Calculated properties

We ran a mean-field microkinetic model on RPBE//rev-vdW-DF2 (worse than guessing on published processes) on the TiI4/SiH2I2 thermal ALD process for TiSi2 on Si-terminated C49 TiSi2(021) (a < c < b setting) (doses: 10 Pa for 2 s then 100 Pa for 10 s, with 5 s purges) (remark: this model missed its lab check; etching; that may be false, as this functional puts deposition too far uphill; etching may be this functional's error) and found that its net number of Si atoms deposited per unit area per cycle at 400 °C is -0.32 atoms/nm² and its net number of Ti atoms deposited per unit area per cycle at 400 °C is -0.16 atoms/nm². When thermal-mode ALD of WSi2, step 1 WBr5, step 2 SiH4, step 3 H2, on the Si-terminated tetragonal WSi2(112) growth surface (doses: 10 Pa for 2 s then 100 Pa for 10 s then 100 Pa for 10 s, with 5 s purges) is calculated with a mean-field microkinetic model on r2SCAN+rVV10//rev-vdW-DF2 (worse than guessing on published processes) (remark: this model missed its lab check; growth from the precursor alone may be false; some by-products' volatility is assumed; saturation is unsure, as dense layers rebuild the surface; self-limited growth; the amount may depend on the film's assumed reach), the net number of Si atoms deposited per unit area per cycle at 400 °C is 5.9 atoms/nm² and the net number of W atoms deposited per unit area per cycle at 400 °C is 3.0 atoms/nm². We ran a mean-field microkinetic model on RPBE//rev-vdW-DF2 (worse than guessing on published processes) on the TaSi2 film grown by thermal ALD from successive Ta(CH3)3Cl2, Si2Cl6 and H2 exposures, in that order, on Si-terminated TaSi2(10-12) (doses: 10 Pa for 2 s then 100 Pa for 10 s then 100 Pa for 10 s, with 5 s purges) (remark: this model missed its lab check; the model has no sink for the precursor's carbon, so any that stays limits growth; saturation is unsure, as dense layers rebuild the surface; no growth of TaSi2; that may be false, as this functional puts deposition too far uphill) and found that its net number of Si atoms deposited per unit area per cycle at 100 °C is 0.00 atoms/nm², its net number of Ta atoms deposited per unit area per cycle at 100 °C is 0.00 atoms/nm², its net number of Si atoms deposited per unit area per cycle at 200 °C is 0.00 atoms/nm², its net number of Ta atoms deposited per unit area per cycle at 200 °C is 0.00 atoms/nm², its net number of Si atoms deposited per unit area per cycle at 300 °C is 0.00 atoms/nm² and its net number of Ta atoms deposited per unit area per cycle at 300 °C is 0.00 atoms/nm².